DFT results

CoAl3 (#63), neutral vacant aluminum site (13-fold site), 24-atom cell, Co-rich / DFT-PBEsol / energy of formation: 1.37 eV